DFT results

r²SCAN+rVV10 run on free-standing HfO2 slab (parent phase: tetragonal P42/nmc, orientation: (101), cation layers: 5), indices based on a 3.6 × 3.6 × 5.2 Å unit cell, 1×2 in-plane supercell, no adsorbates (remark: not checked against measurements; it may have no barrier to the lower form; only metastable) finished: longitudinal surface stress along the 7.13 Å edge of the surface cell (negative if compressive) = 3.43 N/m, surface stress perpendicular to the 7.13 Å cell edge (tensile positive) = 4.88 N/m, magnitude of the shear component of the surface stress along the 7.13 Å axis = 0.02 N/m
TASK on r²SCAN geometries run on c-Ge (Fd-3m) at a substitutional As doping level of 2.0×10²⁰ cm⁻³ (atomic fraction 0.463%), periodic neutral impurities, r2SCAN lattice of the undoped host, spin-orbit coupling neglected, conduction band minimum taken at the L point (remark: the same calculation in HSE06 missed its lab check; the sampled k-points may miss some valleys) finished: Fermi level with the valence band maximum set to zero = 0.952 eV, blue shift of the absorption edge = 0.266 eV, electron conductivity effective mass = 0.145 m_0, bare free-carrier plasmon energy = 1.39 eV
rev-vdW-DF2 run on SiBr2CH3 on Si-terminated TiSi(210) (b < c < a setting) finished: Bader charge on the adsorbate (net) = -0.66 e, adsorption-induced work function change at a coverage of one adsorbate per 0.97 nm² = -0.03 eV, wavenumber of the stiffest harmonic adsorbate mode = 3035 cm-1
harmonic transition-state theory on RPBE//rev-vdW-DF2 run on cleavage of hydrogen from surface-bound SiHOH, with SiOH and H both staying adsorbed, on tetragonal WSi2(112) terminated by silicon (remark: the barrier may be too low, as DFT didn't follow the whole path) finished: 200 °C forward rate constant, log10(k/s⁻¹) = 6.3, 300 °C forward rate constant, log10(k/s⁻¹) = 7.5, 400 °C forward rate constant, log10(k/s⁻¹) = 8.3, base-10 logarithm of the per-site reverse rate constant in s⁻¹ at 300 °C and unit coverages = 5.6
r²SCAN+rVV10 run on pristine (0001) facet of α-phase Al2O3, F atom (in C2H6FSi; bonded to Si, and to Al of the surface) of reacted SiMe3F (split into C2H6FSi (on Al and O) and CH3 (on Al)), surface coverage 0.73 nm⁻² (remark: other products may be lower) finished: bond distance R(F–Si) = 1.74 Å, distance from adsorbate F to the bonded surface Al atom = 1.84 Å, Δz above the uppermost heavy atom of the adsorbate-free surface = 1.9 Å
HSE06-D3(BJ)//r²SCAN+rVV10 run on Si(111), with one H on each top Si atom, etch step (*Si)3SiF + H2O(g) → (*Si)2SiF(OH) + *SiH (H2O breaking the Si-Si back bond), 1.15 nm² cell (remark: r2SCAN+rVV10 missed its lab check on barriers) finished: intrinsic activation energy (relative to the adsorbed reactant) = 1.80 eV, relative energy of the transition state, with the separated reactants as zero = 1.59 eV, transition-state energy relative to the final state, ETS − EFS = 1.68 eV
HSE run on bixbyite In2O3 in Ia-3, Ta on In's site, in its lowest form at each charge (remark: not checked against measurements) finished: change in defect formation energy at -1.5% volumetric strain under hydrostatic deformation, charge state +2, Fermi level at the VBM = -29 meV, change in defect formation energy at +1.5% volumetric strain under hydrostatic deformation, charge state +2, Fermi level at the VBM = 28 meV, ΔEf at -2% biaxial strain in the (001) plane, lowest-energy defect orientation, q = +2, EF = E_VBM = 15 meV, ΔEf at +2% biaxial strain in the (001) plane, lowest-energy defect orientation, q = +2, EF = E_VBM = 82 meV, ΔE_form (-1% strain, uniaxial stress ∥ [110], q = +2, EF at VBM, most stable orientation) = 1 meV, ΔE_form (+1% strain, uniaxial stress ∥ [110], q = +2, EF at VBM, most stable orientation) = 9 meV
LAK ΔSCF on r²SCAN geometries run on InGaZnO4 quenched into the amorphous state at 270 K ps⁻¹, Ga atom (neighbours O at 1.88, 1.95, 1.99 and 1.99 Å; H at 1.68 Å; nearest metal Ga at 2.80 Å; 1.68 Å from the defect) at an O vacancy holding one H (charge -1; as H on metal; the missing O was bonded to 1 In, 1 Ga and 2 Zn; nearest metals Ga at 1.9 Å, In at 2.2 Å, Zn at 2.2 Å, Zn at 2.7 Å and Zn at 3.6 Å) (remark: not checked against measurements; a learned potential made the glass; it may ionize in a larger cell; metals trap two of the electrons, and in HSE06 such forms are almost never as stable as charge +1; without the cell's charged background, about 0.2 eV higher per unit of positive charge) finished: EB(Ga 2p) − ⟨EB(Ga 2p, defect-free film)⟩ = -0.09 eV
ωB97M-V//ωB97X-D3(BJ) run on gas-phase dissociative electron attachment e⁻ + SiMe2(OSiH3) → SiMe(OSiH3)⁻ + CH3 (remark: not checked against measurements) finished: thermochemical threshold at 0 K = 1.92 eV
harmonic transition-state theory on rev-vdW-DF2 run on CoH(PF3)3* fragmentation step giving CoH(PF3)2* + PF3* on a CoAl(110) slab with an Al/Co mixed termination (remark: this method missed its lab check on barriers; a lower path, on which other bonds change too, may exist; a reactant or product has no intact minimum) finished: base-10 logarithm of the per-site reverse rate constant in s⁻¹ at 300 °C and unit coverages = 1.9
HSE06 on r²SCAN+rVV10 geometries run on vacancy-containing ZrO2, antipolar o-phase (Pbca), 6.25% of O lattice sites unoccupied without compensation, variable-cell relaxation to zero stress, Zr32O60 supercell (remark: not checked against measurements) finished: energy of the highest filled state with respect to the polar Pca2_1 phase's, with the anions as the alignment reference = 0.03 eV, conduction band minimum relative to that of the polar Pca21 phase (aligned at the anions) = -0.08 eV
transition-state theory on ωB97M-V//r²SCAN+rVV10 run on methylated amorphous SiO2 (a model of SiOCH), with 2.8 Si-CH3 and 1.4 OH per nm², reaction Ru(tmm)(CO)3 → Ru(tmm)(CO)2* + CO (Ru(tmm)(CO)3 = tricarbonyl(trimethylenemethane)ruthenium) at a full inhibitor layer of (dimethylamino)dimethyl(3,3,3-trifluoropropyl)silane (bound by SiMe2(C2H4CF3)(NMe2) + H* → SiC5H10F3* + C2H7N; 0.7 per nm²), 1.45 nm² cell, gas at 10 Pa (remark: not checked against measurements; one patch of a glass that a learned potential made; the slab may have a lower form; with estimated vibrations) finished: Arrhenius activation energy of the reaction from the adsorbed state at 250 °C = 1.66 eV, lg(k/s⁻¹) for the reaction starting from the adsorbed state, 250 °C = -2.9, common logarithm of the rate coefficient for the reverse process (per second) at 250 °C = 11.7, activation energy from the local Arrhenius slope for gaseous product desorption at 250 °C = 0.16 eV, base-10 logarithm of the product desorption rate constant in s⁻¹ at 250 °C = 12.5, log10 of the reaction probability per impingement at T = 250 °C = -15.5
scalar-relativistic Hartree-Fock run on N + Na system (two neutral atoms in free space), different orbitals for different spins, lowest state found (remark: unlike r2SCAN's) finished: net number of unpaired spins at a separation of 0.7 Å = 2
r²SCAN+rVV10 run on rutile polymorph of TiO2, (101) film strained 25% of the way to the lattice of WO2, space group P1, the ideal rutile cell's axes (remark: not checked against measurements; its symmetry isn't settled; undoped rutile TiO2 comes out much too soft) finished: avg. Ti polar shift ∥ a = 0.000 Å, polar displacement parallel to b averaged over titanium sites = 0.000 Å, mean Ti polar displacement along the c axis = 0.000 Å, P_ionic from formal oxidation states = 0.1 μC/cm2
r²SCAN run on Ru (ruthenium) in No. 194, Te substituting for Ru at the (10-12) coherent twin boundary (remark: not checked against measurements; the reference site may not be converged) finished: ΔE_seg (smaller-volume site in the fault plane, negative = segregation favored) = -0.502 eV
ωB97M-V//r²SCAN+rVV10 run on F-covered bixbyite Y2O3(111) with 3.1 F atoms per nm², reaction Y(CH3)* + F* + CH4(g) → Y(CH3)2* + HF(g) at a top Y atom (originally bonded to 3 O and 3 F), A = 1.94 nm² per surface cell (remark: not checked against measurements; a state may be metastable) finished: reaction energy ΔE for taking up the ligand = 3.01 eV
r²SCAN + T-matrix and Boltzmann transport run on zincblende silicon carbide, palladium-on-carbon substitution (Pd_C), +2 charge state, excluding phonon scattering by free carriers (remark: this method missed its lab check on dopants that give free carriers; the defect's scattering is probably a little low; may not be converged in the phonon mesh) finished: κph (T = 300 K, n_def = 1 × 10¹⁷ cm⁻³) = 503 W/(m·K), lattice thermal conductivity at 300 K for a defect concentration of 1 × 10¹⁸ cm⁻³ = 491 W/(m·K), κL at 300 K with 1 × 10¹⁹ defects/cm³ = 415 W/(m·K), phononic thermal conductivity at 300 K with 1 × 10²⁰ defects per cubic centimeter = 201 W/(m·K)
r²SCAN+rVV10 run on GeH4 on a-Si3N4 with 4.3 NH2 and 4.3 NH per nm², associative (non-dissociative) adsorption at 0.86 nm⁻² (remark: one small patch, and a learned potential made the glass; the surface is metastable, as it has a lower form) finished: Bader charge on the adsorbate (net, positive for electron loss) = -0.01 e, vacuum energy level shift on adsorption = 0.16 eV
ωB97X-V run on product adduct in the gas-phase ligand-exchange reaction of WOF4 with AlH(CH3)2 to give WH(O)F3 and Al(CH3)2F, singlet state finished: W–F separation for the bond that undergoes scission in the reaction = 2.21 Å, tungsten-fluorine bond order from Mayer analysis for the bond that the reaction breaks = 0.30, Al–H separation for the bond that undergoes scission in the reaction = 4.19 Å, aluminum-hydrogen bond order from Mayer analysis for the bond that the reaction breaks = 0.00, r_W–H (bond formed during the reaction) = 1.70 Å, Mayer bond order of the new W–H bond made by the reaction = 0.97
ωB97X-D3(BJ) run on gaseous cyclohexene⁺, doublet, cation of: cyclohexene finished: Hirshfeld (stockholder) charge of each CH group = 0.25 e, lowest CH2 Hirshfeld group charge = 0.08 e, highest Hirshfeld charge on any CH2 group = 0.17 e, Hirshfeld spin per CH unit = 0.37, lowest net spin Nα − Nβ on one CH2 group (Hirshfeld partitioning) = 0.01, highest Hirshfeld spin population among the CH2 groups = 0.12
PBEsol on r²SCAN+rVV10 geometries run on perovskite SrTiO3, (111) film clamped to the lattice of SrRuO3, space group Cc, pseudocubic axes a ≤ b ≤ c (remark: not checked against measurements) finished: average oxygen Born charge along a = -3.22 e, average Born effective charge of O along the b axis = -3.22 e, mean cc component of the Born effective charge tensor of O = -3.22 e
optB88-vdW//rev-vdW-DF2 run on the reaction Rh(CH2CHCHCH2)(Cp)* → Rh(CH2CHCCH2)(Cp)* + H* on Rh(211) precovered with 11.2 H per nm², 1.78 nm² cell (remark: the same calculation in rev-vdW-DF2 missed its lab check on clean surfaces' barriers; it binds differently on the clean surface) finished: ΔEa,app (covered − clean), with gas-phase reference states = 0.57 eV
RPBE ΔSCF on r²SCAN+rVV10 geometries run on clean (001)-oriented C54 TiSi2 surface, C atom (bonded to 3 H and N; one of 2 alike) of intact adsorbed HNMe2, surface coverage 0.64 nm⁻² (remark: not checked against measurements; the thin slab distorts; the surface is metastable, as it has a lower form) finished: core-level C 1s binding-energy shift (relative to C bonded to 3 H and N in gaseous HNMe2, after adding the adsorbate-free surface's work function) = -1.29 eV
rev-vdW-DF2 run on dmap adsorbed on Al-terminated θ-CuAl2(001) precovered with 2.7 dmap per nm², 1.83 nm² cell, dmap: 1-dimethylamino-2-propoxide (remark: this method missed its lab check on clean surfaces; the surface itself rearranges; the layer rearranges into a higher form than its reference, and a lower one may exist; the search may have missed a lower arrangement of the layer; the clean surface's cell may differ in width) finished: change in adsorption energy relative to the clean surface (positive = weaker binding) = 2.11 eV
harmonic transition-state theory on RPBE//rev-vdW-DF2 run on the reaction Al(CH3)3Cl* + MoOCl2* → Al(CH3)2Cl* + MoO(CH3)Cl2* on Mo(110) (remark: a pose with a barely broken bond is lower; close to its periodic image, so may depend on the cell's size; a lower path, on which other bonds change too, may exist; only an estimate, as no saddle converged) finished: common logarithm of the rate constant of the forward reaction in s⁻¹ per site, at 200 °C and unit coverages = -0.1, common logarithm of the rate constant of the forward reaction in s⁻¹ per site, at 300 °C and unit coverages = 1.8, common logarithm of the rate constant of the forward reaction in s⁻¹ per site, at 400 °C and unit coverages = 3.1
r²SCAN-D4//ωB97X-D3(BJ) run on dissociative attachment process e + SnHI3 → I⁻ + SnHI2 in the gas phase (remark: not checked against measurements) finished: thermochemical threshold at 0 K = -0.62 eV
PBE0-D3(BJ)//ωB97X-D3(BJ) run on gaseous TiCl3(OH), name: trichloro(hydroxo)titanium (remark: not checked against measurements) finished: vertical ionization energy = 11.17 eV, adiabatic IP = 10.78 eV, electron affinity at the fixed neutral geometry = 1.71 eV, AEA = 2.32 eV, anion vertical electron detachment energy (VEDE) = 2.89 eV
PBE0-D3(BJ) run on gaseous CoCp(CO)(PEt3) finished: electric dipole moment = 3.71 D, HOMO level = -5.04 eV, theoretical HOMO–LUMO gap = 4.68 eV, zero-point correction = 774.5 kJ/mol, standard molar entropy S°_m(298 K) = 566 J/(mol K), harmonic IR peak position of the most intense band = 2032 cm-1
r²SCAN-D4//ωB97X-D3(BJ) run on ion-pair production in the gas phase (e + ReO3(NH2) → ReO2(NH2)⁺ + O⁻ + e) (remark: not checked against measurements) finished: thermochemical threshold at 0 K = 13.52 eV
HSE06 on r²SCAN geometries run on amorphous In-Ga-Zn-O (In:Ga:Zn = 1:1:2), O atom (bonded to 1 In, 1 Ga and 1 Zn; to 2 In, 1 Ga and 1 Zn without the defect; 2.19 Å from the defect) at an O vacancy (charge +2; the missing O was bonded to 1 In, 1 Ga and 2 Zn; nearest metals Zn at 1.7 Å, In at 2.3 Å, Ga at 2.5 Å, Zn at 3.1 Å and Zn at 3.3 Å) (remark: such values missed their lab check; a learned potential made the glass; includes a lasting rearrangement of the glass) finished: nuclear quadrupole coupling constant C_Q of ¹⁷O = 4.64 MHz
r²SCAN run on BN in F-43m, Zn atom occupying a B lattice site, lowest-energy configuration for each charge state (remark: not checked against measurements) finished: acceptor level (0/−) above Ev = 0.57 eV, shift per unit pressure of the (0/-1) defect level measured from the valence band edge, ET − EV = 3 meV/GPa, d(EC − ET)/dp, 0/-1 level = 1 meV/GPa
r²SCAN run on wurtzite-type Al0.75Sc0.25N with boron substituted on 8.33% of the cation sites, (0001) film, biaxial strain ε = -1%, one quasi-random cation arrangement in an Al32Sc12B4N48 cell (remark: the same calculation in r2SCAN+rVV10 missed its lab check) finished: high-frequency relative permittivity ε∞ perpendicular to c = 4.86, ε∞ parallel to c = 5.06